DFT results

Q: What does r2SCAN+rVV10 give for V$_3$WO$_4$(PO$_4$)$_4$ [P2]?
A: The energy to sulfide it with H2S is -0.59 eV per H₂S.